Calculated properties

Q: What does rev-vdW-DF2 give for AlI3 adsorbed on Al/Sc-terminated Al3Sc(111) precovered with 7.7 Br per nm² (1.16 nm² cell)?
A: The longest Al-I bond length within the adsorbate is 2.51 Å.